DFT results

Task: estimate the r2SCAN result for Mg substituting for In in Sr3Ag9In2 (space group C2/m) (1 in 4).
Answer: electronic DOS in a window of about ±0.4 eV centered on the Fermi energy 0.403 states/eV per atom